Computed values

amorphous In-Ga-Zn-O (In:Ga:Zn = 1:1:4), O atom (bonded to 4 Zn; 3.18 Å from the defect) at an O vacancy holding one H (charge +1; as H on metal; the missing O was bonded to 2 Ga and 1 Zn; nearest metals Zn at 1.9 Å, Ga at 1.9 Å, Ga at 1.9 Å, Ga at 3.2 Å and Ga at 3.4 Å)
functional: HSE06 on r2SCAN geometries
remark: such values missed their lab check; a learned potential made the glass
¹⁷O C_Q: -2.96 MHz

zinc-blende Ge₀.₅Si₀.₅ [F4̄3m, #216], germanium-site calcium, ordered model, charge -2, Ca relaxed off the site, no free-carrier scattering
functional: HSE06 (partly with r2SCAN force constants) + T-matrix and Boltzmann transport
remark: the same calculation in r2SCAN missed its lab check on dopants that give free carriers; from a small supercell, whose images affect the defect strongly; the real, disordered material conducts heat much less well
concentration of defects at which the phonon thermal conductivity at 300 K falls by 10%: 1e+18 per cm³
concentration of defects at which the phonon thermal conductivity at 300 K falls by 50%: 1.8e+19 per cm³

Si₂H₆-adsorbed α-quartz SiO₂ (0001) surface, 9.7 geminal silanol groups/nm², coverage 0.70 per nm², intact
functional: RPBE-D3//r2SCAN+rVV10
remark: the same calculation in r2SCAN+rVV10 missed its lab check
E_ads (negative for stable adsorption): -0.27 eV

CCO adsorbed on the Rh (211) facet
functional: rev-vdW-DF2
d(C_ads–Rh_surf), shortest: 2.00 Å
r(C–C) within the adsorbate: 1.47 Å
C-O bond length of the adsorbed species: 1.22 Å

gas-phase ion-pair formation e⁻ + InF3(OMe2) → InF3⁻ + Me2O⁺ + e⁻
functional: PBE0-D3(BJ)//ωB97X-D3(BJ)
remark: not checked against measurements
thermodynamic threshold energy at 0 K: 8.21 eV

amorphous InGaZnO4, Ga atom (neighbours O at 1.82, 1.86 and 1.87 Å; H at 1.60 Å; nearest metal Ga at 3.14 Å; 1.6 Å from the defect) at an O vacancy holding two H (charge 0; as two H on metals; the missing O was bonded to 1 In, 1 Ga and 1 Zn; nearest metals Ga at 1.8 Å, Zn at 2.2 Å, In at 2.3 Å, Zn at 2.8 Å and Ga at 3.6 Å)
functional: r2SCAN ΔSCF
remark: not checked against measurements; a learned potential made the glass; includes a lasting rearrangement of the glass
Ga 2p core-level shift (CLS) from the mean Ga binding energy in the pristine film: 0.27 eV

O-covered Cu(111) at a coverage of 4.6 O atoms/nm², starting from the clean surface, 0.66 nm² cell
functional: r2SCAN+rVV10
average Bader partial charge on added O in an fcc hollow with 3-fold Cu coordination: -0.98 e
average O-Cu bond length for added O at an fcc hollow site bonded to 3 Cu: 1.856 Å

substitutional Cl at the O site in a-InGaZnO with In:Ga:Zn = 1:3:2, at an O site originally bonded to Ga at 1.84 Å, Zn at 1.98 Å, Ga at 2.01 Å, Zn at 2.16 Å
functional: HSE06 (relaxed in HSE06)
remark: a learned potential made the glass; not checked against measurements; one site in one model; a lower form of another sort isn't counted
ΔE for filling V_O with ½Cl₂ (q = 0 → +1, E_F = E_CBM, negative if favorable): -0.55 eV
ΔE for filling V_O with ½Cl₂ (q = +2 → +1, E_F = E_CBM, negative if favorable): -0.77 eV

4H-SiC [P63mc], Ru on Si's site, in its lowest form at each charge
functional: HSE06 hybrid DFT
remark: not checked against measurements
CTL (+1/0) referenced to the valence band edge, cell volume changed hydrostatically by -1.5%: 0.718 eV
CTL (+1/0) referenced to the valence band edge, cell volume changed hydrostatically by +1.5%: 0.686 eV
ε(+1/0) − E_VBM at -2% biaxial (001) strain: 0.656 eV
ε(+1/0) − E_VBM at +2% biaxial (001) strain: 0.584 eV
ε(+1/0) − E_VBM for the lowest-energy orientation under [100] uniaxial stress at -1% strain: 0.650 eV
ε(+1/0) − E_VBM for the lowest-energy orientation under [100] uniaxial stress at +1% strain: 0.665 eV

reaction chd* → cyclo[CH2CHCHCHCHCH]* + H* on Ru(0001) precovered with 1.9 (EtCp) per nm², 1.59 nm² cell, chd: 1,3-cyclohexadiene
functional: optB88-vdW//rev-vdW-DF2
remark: the same calculation in rev-vdW-DF2 missed its lab check on clean surfaces' barriers; the clean surface's cell may differ in width
transition-state energy relative to that on the clean surface, both referenced to the gas phase: 0.49 eV

amorphous GaZnO_x (Ga/Zn = 1/2), O atom (bonded to 1 Ga and 2 Zn; 3.54 Å from the defect) at interstitial H (charge -1; as a hydroxyl; nearest metals Zn at 2.5 Å, Zn at 2.7 Å, Zn at 2.8 Å, Ga at 2.9 Å and Ga at 3.0 Å)
functional: r2SCAN meta-GGA
remark: not checked against measurements; a learned potential made the glass; it may ionize in a larger cell; metals trap two of the electrons, and in HSE06 such forms are almost never as stable as charge +1; without the cell's charged background, about 0.2 eV higher per unit of positive charge; with the core hole its sign may differ
initial-state O 1s core-level binding energy shift relative to the O average in the defect-free film: -0.30 eV
initial-state O 1s core-level binding energy shift relative to the same atom in the defect-free structure: -0.09 eV

SiCH3 adsorbed on Co/Si-terminated CoSi(100) precovered with 7.7 O per nm², 1.17 nm² cell
functional: rev-vdW-DF2
remark: this method missed its lab check on clean surfaces; the surface itself rearranges; the layer rearranges into a lower form than its reference
formation energy referenced to gas-phase CH₄, SiH₄ and H₂: -0.63 eV
E_ads − E_ads(clean surface), positive if weaker: -0.30 eV

Si-doped Mo(110) (one substitutional Si in the topmost layer)
functional: rev-vdW-DF2
signed vertical distance of Si above the clean slab's top atoms: 0.03 Å
distance of Si from the ideal lattice position: 0.03 Å
shortest d(Si–Mo): 2.71 Å
Si Bader charge: -0.48 e
largest atomic displacement in the host lattice: 0.04 Å

Ge–O bond cleavage in Ge(OH)₃-OH by F⁻ in aqueous solution, 3 further explicit waters, etchant at 1 mol/L, associative path
functional: ωB97M-V/SMD//B3LYP-D4
remark: this method missed its lab check
gas-phase electronic contribution to the activation free energy at 25 °C: -64.6 kJ/mol
continuum solvation contribution to the Gibbs energy of activation at 25 °C: 68.3 kJ/mol
zero-point correction to the Gibbs free energy barrier at 25 °C: 4.4 kJ/mol
thermal enthalpy term in the activation free energy at 25 °C: -7.2 kJ/mol
-TΔS term in the Gibbs free energy barrier at 25 °C: 68.6 kJ/mol

Si(100)-(2×1):H with one H per dimer atom, reaction Si-H* + SiH3Cl → Si-Cl* + SiH4, 1.18 nm² cell
functional: r2SCAN+rVV10
remark: this method missed its lab check on barriers
activation energy E_a referenced to the adsorbed state: 1.71 eV
transition-state energy relative to the separated reactants: 1.46 eV

Al_Hf–V_O complex at the 180° (010) domain wall in orthorhombic Pca2_1 Hf₀.₅Zr₀.₅O₂, with the tetragonal pattern kept and the polar layers in register, cations ordered in planes that alternate along c, charge +1, defect at (0, 0, 0) and (-0.25, -0.25, 0.25) of the non-polar parent's cell, 3-fold O site, one defect per 53 Å² of wall, wall moving with oxygen staying in its cation tetrahedron
functional: PBEsol on r2SCAN+rVV10 geometries
remark: not checked against measurements
domain-wall motion barrier without the defect, for the same wall area: 0.127 eV